Within DFT-r2SCAN, the (110) surface of ScNi2In in Fm-3m (no spin) is found to have a surface energy γ of 1.4 J m-2.
The (010) surface plane of BiLaCaSrO6 in No. 7 was studied in DFT-r2SCAN, where its surface energy γ equals 1.1 J m-2.
The (010) surface of AgCdGaTe3 in C2221 was studied in r2SCAN+rVV10, where its surface energy γ equals 0.4 J m-2.
Within DFT-r2SCAN, the (013) surface plane of SnTl3Zr12 in No. 47 is found to have a surface energy γ of 1.7 J m-2.
The (211) surface plane of Sn7Co3 in No. 229 (nonmagnetic calculation) was studied in DFT-r2SCAN, where its surface energy γ equals 0.6 J m-2.
The (110) surface plane of Nb3Ti5 in No. 123 was studied in DFT-r2SCAN, where its surface energy γ equals 2.0 J m-2.
Within r2SCAN+rVV10, the (110) surface plane of InCu2S3 in No. 9 is found to have a surface energy γ of 0.7 J m-2.
The (310) surface plane of TiHf4N4 in No. 87 was studied in DFT-r2SCAN, where its surface energy γ equals 1.7 J m-2.
Within DFT-r2SCAN, the (010) surface plane of Co3Fe8 in No. 12 is found to have a surface energy γ of 2.7 J m-2.
Within DFT-r2SCAN, the (10-11) surface plane of In3Ti10Sb3 in No. 189 is found to have a surface energy γ of 1.6 J m-2.
The (012) surface plane of Ni2CoMg4C5 in No. 2 was studied in r2SCAN+rVV10, where its surface energy γ equals 1.3 J m-2.
Within r2SCAN+rVV10, the (102) surface plane of AlMg2AgTe4 in No. 121 is found to have a surface energy γ of 0.5 J m-2.
Within DFT-r2SCAN, the (110) surface plane of ZrHf4C4 in No. 2 is found to have a surface energy γ of 2.6 J m-2.
The (001) surface of Sr2RhO4 in I4/mmm was studied in DFT-r2SCAN, where its surface energy γ equals 0.8 J m-2.
The (100) surface plane of Sn4Pd2Pr in No. 62 was studied in r2SCAN+rVV10, where its surface energy γ equals 0.8 J m-2.
The (001) surface of RbLaTa2O7 in P4/mmm was studied in DFT-r2SCAN, where its surface energy γ equals 0.3 J m-2.